Simulation summary

At the HSE06 level, a Ge dangling bond (backed by three Ge) with added OH near the GeO2/Ge(001) interface (in the germanium, 1.4 Å away from interface 2) (remark: one site in one model; the site was built around H, so may be tight; a lower structure may be missing; the passivant also bonds to other atoms; its depth differs with its charge; not checked against measurements) shows a binding energy (positive if bound) relative to a free OH radical, charge 0 before and after of 3.18 eV, a binding energy (positive if bound) relative to a free OH radical, Fermi level at the VBM of Ge of 3.18 eV, an Eb relative to an isolated OH radical (positive if bound), EF at midgap of Ge of 2.97 eV and a passivation energy relative to a free OH radical (positive for binding), EF at the conduction-band edge of Ge of 2.64 eV.
At the HISS level, a Si dangling bond (backed by two Si and one O) with added OH near the interface of SiO2 on Si0.75Ge0.25(001) strained to Si (0.8 Å deep in Si0.75Ge0.25, measured from interface 2) (remark: one site in one model; the site was built around H, so may be tight; a lower structure may be missing; not checked against measurements) shows a binding energy (positive if bound) relative to a free OH radical, charge 0 before and after of 4.45 eV, an energy released on binding a free OH radical, EF at the VBM of Si0.75Ge0.25 of 4.03 eV, a passivation energy relative to a free OH radical (positive for binding), mid-gap Fermi level in Si0.75Ge0.25 of 4.45 eV and an OH dissociation energy to the free OH radical, Fermi level at the conduction-band edge of Si0.75Ge0.25 of 4.45 eV.
According to r²SCAN, a Ga dangling bond (backed by two As and one O) with added OH near the interface of Al2O3 on cation-terminated In0.5Ga0.5As(001) (depth 0.3 Å in In0.5Ga0.5As from interface 2, between its lower cation-terminated (001) face and Al2O3) (remark: one site in one model; the site was built around H, so may be tight; a lower structure may be missing; the passivant also bonds to other atoms; not checked against measurements) has a binding energy (positive if bound) relative to a free OH radical, charge 0 before and after of 4.47 eV, an energy released on binding a free OH radical, EF at the VBM of In0.5Ga0.5As of 3.61 eV, a passivation energy relative to a free OH radical (positive for binding), mid-gap Fermi level in In0.5Ga0.5As of 3.70 eV and an OH dissociation energy to the free OH radical, Fermi level at the conduction-band edge of In0.5Ga0.5As of 3.80 eV.
At the HISS level, a Si dangling bond (backed by three Si, a centre of the Pb family) with added OH near the interface of Si(001) surface covered with Si2N2O (in the silicon, 0.9 Å away from interface 1) (remark: one site in one model; the site was built around H, so may be tight; a lower structure may be missing; its depth differs with its charge; not checked against measurements) shows a binding energy (positive if bound) relative to a free OH radical, charge 0 before and after of 4.24 eV, a binding energy (positive if bound) relative to a free OH radical, Fermi level at the VBM of Si of 4.05 eV, an Eb relative to an isolated OH radical (positive if bound), EF at midgap of Si of 4.24 eV and a passivation energy relative to a free OH radical (positive for binding), EF at the conduction-band edge of Si of 4.23 eV.